Al5 Co1 Nb1 (P4/mmm, #123) / r²SCAN / Re(ε) at 633 nm: 1.9 / ε2 at 633 nm: 17
Cu3 Mg2 Y2 (C2/m, #12) / r²SCAN / Re(ε) at 633 nm: -6.7 / ε2 at 633 nm: 14